Simulation summary

| Formula | Space group | System | Method | Remark | Result |
|---|---|---|---|---|---|
| BiZnSrSb | No. 139 | - | r2SCAN | - | elastic constant C44 19.81 GPa; Poisson's ratio (Hill average) 0.266; longitudinal speed of sound in a polycrystal 3.164 km/s; transverse speed of sound in a polycrystal 1.787 km/s; elastic Debye temperature 192.4 K |
| Ni$_3$MnFe | No. 63 | external pressure of 5 GPa | MEAM (force field) | doubtful: it relaxed to a cell whose proportions differ from the given one's by over 8% | volume 11.2 Å³/atom |
| SnSe$_2$ | No. 166 | - | vdW-DF2 | - | density of states within about 0.2 eV of the Fermi level 0.301 states/eV per atom; mean Fermi velocity 2.158 10⁵ m/s; shear modulus (Hill average) 10.87 GPa; Young's modulus (Hill average) 28.19 GPa; elastic constant C11 73.18 GPa; elastic constant C12 20.22 GPa |
| ilmenite-type ZnGeO$_3$ | - | - | r2SCAN | - | volume 9.9 Å³/atom |
| NiIrFeV | No. 47 | - | LDA | doubtful | magnetic moment 0.38 μB/atom |
| SnHg3S4 | P-43m | - | PBEsol | - | volume 27.2 Å³/atom |
| Bi$_2$TiHf$_3$As$_2$ | No. 187 | - | HSE06 | doubtful: it includes the strain energy of another functional's geometry | formation energy -0.73 eV/atom |
| Rb$_6$H$_4$ClF | No. 12 | - | HSE06 | - | calculated band gap 4.20 eV |